Simulation summary

a single Rh adatom at a close-packed step of V(110) by DFT (PBEsol) (remark: the same calculation in r2SCAN+rVV10 missed its lab check on metal adatoms; one such structure, met by chance) -> adsorption energy from the isolated gas-phase atom, surface-incorporated or rearranged configuration -7.941 eV